Computed values

At the r2SCAN meta-GGA level, zircon-type YAsO4 (I41/amd) shows a computed least direct gap of 4.77 eV. At the HSE06 hybrid DFT level, trigonal SrZnSn2O6 (strontium zinc tin oxide) (P-31m) shows a formation energy of -1.90 eV/atom. According to r²SCAN+rVV10, hexagonal Ba2NiIrI (barium nickel iridium iodide) (P-6m2) has a density of 7.19 g/cm³, an energy above competing phases of -31 meV/atom, a cohesive energy of 4.48 eV/atom and a states at Fermi level of 0.45 per eV per atom. According to r²SCAN+rVV10, trigonal BaPb2S3 (barium lead sulfide) (P-3m1) has a formation energy of -1.24 eV/atom.